[GW (G0W0 from r²SCAN)] BiHfTaS6 (R3), start: r²SCAN: calculated band gap = 2.11 eV
[a learned potential, which relaxed it where DFT didn't] Mg2MnNCl3 (P3m1): volume, as a learned potential alone relaxes it = 17.95 Å³ per atom, formation energy, as a learned potential alone relaxes it = -1.529 eV per atom, energy above rivals, as a learned potential alone relaxes it = 93 meV per atom
[r²SCAN+U] K2CrHCl4 (P4/mmm): largest atomic moment = 2.42 μB, magnetisation = 0.00 T, lead of parallel spins over the best other order = -26 meV per magnetic atom
[DFT-HSE06] Tl3CdSbO4 (P-1): calculated least direct gap = 1.55 eV
[evGW0] CsLiCd3O4 (Cm): calculated band gap = 2.69 eV
[r²SCAN+rVV10] Na2MgIn2S5 (R3m): mass that the first step gives off as S = 16.7 %
[DFT-r2SCAN] CsRuO3 (Pbcm): calculated least direct gap = 0.25 eV
[DFT-r2SCAN] TaWReRu (F-43m): volume = 15.5 Å³ per atom
[DFT-r2SCAN] K2Nb3Tc3Se6 (P-6): formation energy = -0.94 eV per atom
[r²SCAN+rVV10] RuOCl2F (P42/mnm): largest atomic moment = 1.11 μB, magnetisation = 0.00 T, lead of parallel spins over the best other order = -213.4 meV per magnetic atom
[r²SCAN+rVV10] Gd3CNH2 (P-3m1): largest atomic moment = 6.94 μB, magnetisation = 2.35 T, size of the spin polarisation at Fermi level = 100 %, lead of parallel spins over the best other order = 1 meV per magnetic atom
[r²SCAN+rVV10] SrZrSiO5 (C2/c): magnetic moment = 0.00 μB per atom